Simulation summary

Formula, Symmetry, Theory, Nearest neighbours (Pt–Sn) [Å], Nearest neighbours (Ba–Sn) [Å], Nearest neighbours (Ba–Pt) [Å]
Sn3Pt2Ba3, "Cmcm, #63", r2SCAN, 2.73, 3.39, 3.45